We ran DFT (r2SCAN) on cubic Nb3Sb (Pm-3n, cubic) and found that its mean energy of a set of vacancies is 2.64 eV. We ran DFT (r2SCAN) on the orthorhombic Mg6PtAg5(010) surface (Cmmm, orthorhombic) and found that its adsorption energy of H2O by r2SCAN is -0.65 eV, its adsorption energy of NH3 by r2SCAN is -0.81 eV and its adsorption energy of H2O less that of NH3 by r2SCAN is 0.159 eV.